Simulation summary

Be3CoO4 (space group Amm2) was studied in r2SCAN+rVV10 (remark: not the ground state), where its calculated band gap equals 1.09 eV. Within PBEsol, SnHf3O8 (space group P3m1) is found to have a calculated band gap of 3.88 eV. Within LDA, WMoTe4 (space group P-6m2) is found to have a calculated band gap of 0.68 eV. Within HSE06@PBE, monoclinic aluminum niobate (space group C2/m) (+1.5% biaxial strain in the (100) plane) is found to have a calculated band gap of 5.44 eV. Within HSE06@PBE, CsInCl4 (space group P42/nmc) is found to have a calculated band gap of 5.23 eV. BaSrO2 (space group P4/mmm) was studied in GW (G0W0@PBE), where its calculated band gap equals 3.55 eV. Within PBE+D3(BJ), Hf2VS6 (space group C2/m) (+3.6% biaxial strain in the (010) plane, other dimensions held) is found to have a calculated band gap of 0.00 eV. Within PBE, TiWN2 (space group R-3m) is found to have a calculated band gap of 0.00 eV. Ag3In3Bi2 (space group Pmm2) (at 4 GPa) was studied in r2SCAN, where its calculated band gap equals 0.00 eV. Within LDA, TiGaSb (space group Fdd2) (+2.4% biaxial strain in the (010) plane) is found to have a calculated band gap of 0.00 eV. Within PBEsol, ScVAs2 (space group R-3m) is found to have a calculated band gap of 0.00 eV. Within PBEsol, W2MoSi6 (space group C222) (-1.2% biaxial strain in the (100) plane) is found to have a calculated band gap of 0.00 eV. A sheet of HfTiS2Se2 (+1.5% uniaxial strain along a shortest lattice vector) was studied in PBEsol, where its calculated band gap equals 0.00 eV. AgNO2 (silver nitrite) (space group Imm2) (+1.2% uniaxial strain along [100]) was studied in GW (G0W0@PBE), where its calculated band gap equals 3.09 eV. Within SCAN, tetragonal potassium bifluoride (+1.5% uniaxial strain along [100], other dimensions held) is found to have a calculated band gap of 7.53 eV. Within r2SCAN, an atomically thin sheet of NbCoTe2 (+1% biaxial strain in its plane) is found to have a calculated band gap of 0.00 eV. Within optB86b-vdW, PdNiSi2 (space group Pmn21) (+1% uniaxial strain along [001]) is found to have a calculated band gap of 0.00 eV. SnSi3O8 (space group P2/m) (+0.8% biaxial strain in the (001) plane) was studied in PBEsol, where its calculated band gap equals 2.90 eV. Within PW91, CoPt (space group Pm-3m) (on the lattice of CoTi) is found to have a calculated band gap of 0.00 eV. Measurements on unstrained CoPt (phase not stated) find a band gap of 0 eV (metallic, no gap). Within rVV10, Bi2TeSe (space group P3m1) (remark: doubtful: the gap is so narrow that the bands may be crossed or inverted) is found to have a calculated band gap of 0.14 eV. An atomically thin sheet of GeS (germanium monosulfide) was studied in HSE06@PBE, where its calculated band gap equals 1.86 eV. Pb2Sn2TeSSe2 (space group P4/mmm) (+1.5% biaxial strain in the (100) plane) was studied in PBEsol, where its calculated band gap equals 0.00 eV. A sheet of WS2 (+2% uniaxial strain in its plane, at right angles to a shortest lattice vector, other dimensions held) was studied in HSE06@PBE, where its calculated band gap equals 2.33 eV. Within PBEsol, InGaPAs (space group Cm) (-2.25% biaxial strain in the (001) plane) (remark: doubtful: the gap is so narrow that the bands may be crossed or inverted) is found to have a calculated band gap of 0.14 eV.